Calculated properties

2H-aluminum nitride, substitutional Na impurity at the Al site, charge -1, spin 1/2, about Cs symmetry, nucleus: Al with 4 N at 1.87 to 1.91 Å, 1.91 Å from the atom with the most spin by r2SCAN on HSE06 geometries (remark: the isotropic part lacks core polarization) -> isotropic hyperfine parameter a for ²⁷Al -23.0 MHz, ²⁷Al dipolar hyperfine coupling b (A_∥ = a_iso + 2b) 0.80 MHz
(V_O + 2H) near the interface of 4H-SiC(11-20) with overlying SiO2, 0.6 angstroms inside the SiO2 (amorphous) from interface 1 by TASK (remark: one site in one model; shallow levels aren't counted; the passivant doesn't stay bonded at the defect; the defect moves or rebonds away from this site) -> favoured charge state with the Fermi energy at the 4H-SiC VBM 1 e, equilibrium charge state at E_F = E_C in 4H-SiC 0.00 e
A-type lanthanum oxide, defect pair of H at an interstitial site and a substitutional N impurity at the O site, charge +1, spin 1/2, on the O site with 6 La at a mean 2.73 Å, about C1 symmetry, nucleus: La with 6 O at 2.30 to 2.78 Å and 1 N at 2.78 Å, 2.78 Å from the atom with the most spin by r2SCAN on HSE06 geometries (remark: this charge is never the stable one; the isotropic part lacks core polarization) -> ¹³⁹La Fermi contact hyperfine coupling 18.2 MHz, anisotropic HF constant b of ¹³⁹La (defined by A∥ = a + 2b) 21.3 MHz
amorphous In-Ga-Zn-O (In:Ga:Zn = 1:4:1), Ga atom (with a share of the trapped electrons; neighbours O at 1.89, 1.94 and 2.01 Å; nearest metal Ga at 2.56 Å; 1.5 Å from the defect) at an O vacancy holding one H (charge -1; as H on metal; the missing O was bonded to 3 Ga and 1 Zn; nearest metals Ga at 1.5 Å, Ga at 1.8 Å, Zn at 2.2 Å, Ga at 2.4 Å and Zn at 3.4 Å) by HSE06 on r2SCAN geometries (remark: such values missed their lab check; a learned potential made the glass; it may ionize in a larger cell; metals trap two of the electrons, and in HSE06 such forms are almost never as stable as charge +1) -> nuclear quadrupole coupling constant C_Q of ⁷¹Ga 27.9 MHz, electric field gradient asymmetry parameter 0.59
monoclinic ZrO2 (P21/c), Co on Zr's site, charge -2, spin 3/2, about C1 symmetry, nucleus: Zr with 7 O at 1.97 to 2.34 Å, 3.85 Å from the atom with the most spin by PBEsol on HSE06 geometries (remark: hardly checked against measurements for such a metal; the isotropic part lacks core polarization) -> axial hyperfine parameter b of ⁹¹Zr (defined by A∥ = a + 2b) -0.39 MHz
cubic magnesium oxide (MgO) (Fm-3m, #225), defect pair of a substitutional Ti impurity at the Mg site and a substitutional N impurity at the O site, charge +2, spin 1/2, about C2v symmetry, nucleus: O with 1 Ti at 1.98 Å and 5 Mg at 2.14 to 2.28 Å, 2.81 Å from the atom with the most spin, mean of 4 alike by r2SCAN on HSE06 geometries (remark: in a test radical the isotropic part was over 25% off the all-electron value) -> ¹⁷O A_iso -3.41 MHz, ¹⁷O anisotropic HFCC A_aniso (A∥ = A_iso + 2A_aniso) -3.98 MHz
amorphous In-Ga-Zn-O (In:Ga:Zn = 5:1:6), O atom (bonded to 1 In and 3 Zn at 1.89 to 2.29 Å), no defects, quench #5 by r2SCAN (remark: such values missed their lab check; a learned potential made the glass) -> oxygen-17 quadrupolar coupling C_Q 2.48 MHz, electric field gradient asymmetry parameter 0.27
Si(100)-(2×1), with one NH2 and one H on each dimer, and every NH2 on the same side of the row, recoil ejection of H from the surface, kick along the outward normal to the H atom, which has 1 H-Si bond to the surface and lies 0.89 Å below the highest atom, 1.18 nm² cell at 0 K by RPBE on r2SCAN geometries (remark: the same calculation in r2SCAN missed its lab check on differences between elements' cohesive energies) -> neutral H removal energy at frozen geometry 3.34 eV
hexagonal gallium nitride (GaN) (P63mc, #186), N primary knock-on atom (PKA), wurtzite, PKA bonded to 4 Ga, 192-atom supercell at 0 K, recoil direction [-1 0.57 0.43 0.55], 33° from the direction to a bonded neighbor, impact parameter 1.1 Å with the Ga atom 1.6 Å ahead, single trajectory at a PKA energy of 17.2 eV by r2SCAN molecular dynamics -> recoil atom displacement after 27.06 fs 2.26 Å, recoil atom displacement after 39.56 fs 2.58 Å, recoil atom displacement after 58.59 fs 3.10 Å, recoil atom displacement after 86.89 fs 3.97 Å, recoil atom displacement after 132.47 fs 4.27 Å, recoil atom displacement after 195.63 fs 4.08 Å
stack of 6 WSe2 monolayers in AbA BcB CaC BcB CaC AbA order, atomic planes listed from the bottom, A/B/C for anions and a/b/c for cations by LDA (remark: not checked against measurements; the LDA lacks long-range dispersion) -> per-interface interlayer cohesive energy 12.44 meV/Å^2
β-Ga2O3 (C2/m), Cd on Ga's site, octahedral Ga site, charge -1 by HSE06 (partly with r2SCAN force constants) + T-matrix (remark: not checked against measurements; the defect's scattering is probably a little low; a charged defect's resonance can depend on the cell's size) -> first (lowest) phonon-scattering resonance frequency, from phase shifts, whether sharp or broad 2.6 THz
Zr-doped InP (F-43m, 6.1×10²⁰ cm⁻³, 3.12% of In sites substituted), neutral dopant array, unrelaxed cell (undoped r2SCAN+rVV10 lattice), site symmetry -42m, SOC off by LAK on r2SCAN geometries (remark: not checked against measurements; another form is close in energy, and other methods may prefer it) -> ε̄_d(maj) − E_V of the Zr d level in the conduction band, majority spin 2.27 eV, low-energy edge of the majority-spin zirconium d level in the conduction band, referenced to the valence band top 1.93 eV, top of the majority-spin Zr d level in the conduction band above the valence band edge 2.80 eV, occupation of the Zr d level in the conduction band in the majority-spin channel 0.0 %, zirconium share of the majority-spin Zr d band in the conduction band 49 %
antiparallel bilayer MgI2 sliding from AbC AcB to AbC BaC stacking, atomic planes listed from the bottom, A/B/C for anions and a/b/c for cations by rev-vdW-DF2 (remark: not checked against measurements; sensitive to the choice of valence shells) -> E_b 12.90 meV/Å^2, sliding energy barrier 14.99 meV per unit cell, area-normalized sliding barrier 1.003 meV/Å^2, maximum interfacial shear stress between the sliding layers 212 MPa
amorphous oxide of In and Ga in the atomic ratio 1:1, In atom (neighbours O at 2.05, 2.08, 2.17 and 2.24 Å; H at 1.75 Å; nearest metal Ga at 3.14 Å; 1.75 Å from the defect) at an O vacancy with one H 3.4 Å away (charge -1; as H on metal; the missing O was bonded to 3 In and 1 Ga; the metals nearest to the vacant site are In at 1.5 Å, In at 2.0 Å, Ga at 2.2 Å, In at 3.3 Å and Ga at 3.6 Å) by r2SCAN (remark: such values missed their lab check, which had only other elements; a learned potential made the glass; metals trap two of the electrons, and in HSE06 such forms are almost never as stable as charge +1) -> ¹¹⁵In C_Q -233 MHz, electric field gradient asymmetry parameter 0.49
the reaction AlH(CH3O)* → Al(CH3O)* + H* on Al-terminated D023-ZrAl3(110) by RPBE//rev-vdW-DF2 -> E_a from the adsorbed reactant 0.62 eV
amorphous oxide of In and Ga in the atomic ratio 1:2, O atom (bonded to 1 In and 2 Ga at 1.84 to 2.09 Å), no defects, quench #5 by r2SCAN (remark: such values missed their lab check; a learned potential made the glass) -> oxygen-17 quadrupolar coupling C_Q 5.41 MHz, electric field gradient asymmetry parameter 0.51
the aqueous oxidation of the Ge-Si bond of GeH(OH)2-SiH3 (a cluster model of SiGe) by H2O2, 3 further explicit waters, etchant at 1 mol/L, a second alternative to the lowest path found, multistep oxidation by ωB97M-V/C-PCM//B3LYP-D4 (remark: this method missed its lab check; rough, as a constrained structure stands in for a saddle; ωB97M-V's barriers for Ge and SiGe are far above those from measured etch rates) -> activation free energy at 25 °C (largest rise from the reactants or any earlier minimum) 86.6 kJ mol⁻¹
antipolar orthorhombic (Pbca) HfO2 with Sr on 3.12% of the cation sites, compensating vacancies on 1.56% of the O sites and uncompensated vacancies on 1.56% of the O sites, stress-free, one quasi-random Hf31SrO62 cell by HSE06 on r2SCAN+rVV10 geometries (remark: not checked against measurements) -> highest occupied electronic level measured from that of the polar Pca2_1 structure, with energies lined up at the anions 0.60 eV, conduction-band offset relative to the polar Pca21 phase (anion-aligned) 0.56 eV
gaseous InH(NEtMe), name: (ethylmethylamido)hydridoindium by binary-encounter-Bethe (BEB) theory on G0W0 levels//ωB97X-D3(BJ) (remark: not checked against measurements) -> total EI cross section (8 eV) 0.0657 Å², total EI cross section (10 eV) 0.782 Å², total EI cross section (12 eV) 1.60 Å², total EI cross section (15 eV) 3.42 Å², total EI cross section (20 eV) 7.03 Å², total EI cross section (30 eV) 12.1 Å²
hexagonal Al3Zr4 (P6/mmm, #191), antisite mixing between the sublattices, degree of long-range order η = 0.01, 1 for perfect order, 0 for a random alloy by PBEsol (remark: the lattice partly rebuilt itself on relaxing; a cell changed shape, which a film might not allow) -> density of states at the Fermi level 0.83 states/(eV atom), excess energy per atom over the defect-free crystal 0.244 eV/atom
a single Al adatom at a B step (with a triangular microfacet) of Re(0001) by transition-state theory on r2SCAN+rVV10 (remark: this method missed its lab check on barriers) -> hopping rate per path for step descent at 25 °C 16000 s⁻¹, hopping rate per path for step descent at 100 °C 780000 s⁻¹, hopping rate per path for step descent at 250 °C 6.6e+07 s⁻¹, hopping rate per path for step descent at 400 °C 7.8e+08 s⁻¹
amorphous InGaZnO4 with 6.9 OH/nm², band of the bend of OH bonded to Ga and In (mixed with the Hf-O stretch of OH bonded to Hf and In; the lower in wavenumber of 2 such; one mode per cell) at the reacting site before the step O-H* + O-HfCl3* → (O)2HfCl2* + HCl (earlier: HfCl4 binds at O-H and loses Cl as HCl), cell covering 1.2 square nanometres by r2SCAN+rVV10 (remark: one small patch, and a learned potential made the glass) -> contribution of the assigned motion to the band 39 %
RuCl2(CO)2 adsorbed on the Al/Ru termination of RuAl(110) by rev-vdW-DF2 (remark: this method missed its lab check) -> formation energy relative to Ru(s), CH4(g), H2O(g), HCl(g) and H2(g) -0.14 eV
CuAl2 (I4/mcm), randomly placed interstitial F atoms, 2.9 per 100 lattice sites by PBEsol -> density of states at the Fermi level 0.33 states/(eV atom)
amorphous In-Ga-Zn-O (In:Ga:Zn = 1:1:2), O atom (bonded to 3 Zn at 1.83 to 1.91 Å), no defects, quench #7 by HSE06 on r2SCAN geometries (remark: such values missed their lab check; a learned potential made the glass) -> oxygen-17 quadrupolar coupling C_Q 4.19 MHz
gaseous V(SMe)4⁻, triplet, anion of: tetrakis(methanethiolato)vanadium by ωB97X-D3(BJ) -> distance from the vanadium centre to a ligand sulfur atom 2.301 Å, θ_min(S–V–S) 107 degrees, max. bond angle S-V-S 113 degrees
PtCl2(CO)2 + GeH4 → PtH(GeH3)Cl2(CO)2 (gas phase, oxidative addition) by transition-state theory with Eckart tunneling on ωB97M-V//ωB97X-D3(BJ) (remark: this method missed its lab check on rates; may be far slower at low pressure) -> base-10 logarithm of the high-pressure-limit probability of reaction per collision at 100 °C -14.0, base-10 logarithm of the high-pressure-limit probability of reaction per collision at 200 °C -11.8, base-10 logarithm of the high-pressure-limit probability of reaction per collision at 300 °C -10.3, base-10 logarithm of the high-pressure-limit probability of reaction per collision at 400 °C -9.3
α-cristobalite SiO2(101) with 4.9 NH2 per nm², etch step (*O)SiF3 + HF(g) + H2O(g) → *OH + H2O(g) + SiF4(g) (HF breaking the last Si-O back bond, with H2O as the proton's relay; once the site has reacted with 2 HF), 1.63 nm² cell by r2SCAN+rVV10 (remark: this method missed its lab check on barriers; a higher saddle may lie on the way; a lower path may exist; the saddle covers only a later part of the step; the saddle covers only part of the step; the surface is metastable, as it has a lower form) -> activation energy of the reverse reaction starting from the adsorbed products 0.28 eV
4H-silicon carbide, defect pair of Si on the C site and a substitutional Mg impurity at the Si site, 4H polytype, charge +4, Cs symmetry, local vibrational mode: the 2nd highest of 2 found about its light atoms, mostly of atoms other than the defect's Si, in a phonon gap by RPBE at r2SCAN's lattice (remark: its lab check passed, but had no case like this; further local modes may be missing) -> harmonic vibrational frequency 631 1/cm
hydroxylated monoclinic HfO2(-111) surface (2.3 terminal OH/nm², 2.3 bridging OH/nm²), surface O atom (bonded to Hf, and to Co of the adsorbate; accepting an H bond from O; 0.1 Å below the adsorbate-free surface's top heavy atom) beside the adsorbed product of the step O-H* + CoCp2 → O-Co(C5H5)* + CpH, adsorption density 0.76 nm⁻² by r2SCAN ΔSCF on r2SCAN+rVV10 geometries (remark: its lab check passed, but had no case like this; the product may have lower forms) -> initial-state O 1s chemical shift referenced to the substrate signal -0.92 eV
amorphous oxide of Ga and Zn in the atomic ratio 1:1, Ga atom (bonded to 5 O at 1.82 to 2.28 Å), no defects, quench #3 by HSE06 on r2SCAN geometries (remark: such values missed their lab check; a learned potential made the glass) -> nuclear quadrupole coupling constant C_Q of ⁷¹Ga -30.6 MHz
film of HfO2 on SiO2-covered Si(001), O vacancy (charge +1; spin moment 1 μB; 2.7 Å into the amorphous HfO2 from the SiO2/HfO2 interface nearest the channel's upper face; nearest its centre are Hf at 2.1 Å, Hf at 2.2 Å and O at 2.2 Å) in a stack by PBEsol on HSE06 geometries (remark: atoms' shifts narrowly missed their lab check; one small model of the interface) -> initial-state O 1s BE with the defect minus that without it, for one atom 2.7 Å from the defect center 0.33 eV, initial-state O 1s BE with the defect minus that without it, for one atom 2.9 Å from the defect center 0.35 eV, initial-state O 1s BE with the defect minus that without it, for one atom 3.0 Å from the defect center 0.18 eV, initial-state O 1s BE with the defect minus that without it, for one atom 3.1 Å from the defect center 0.23 eV, initial-state O 1s BE with the defect minus that without it, for one atom 3.2 Å from the defect center 0.21 eV, initial-state Si 2p BE with the defect minus that without it, for one atom 3.3 Å from the defect center 0.45 eV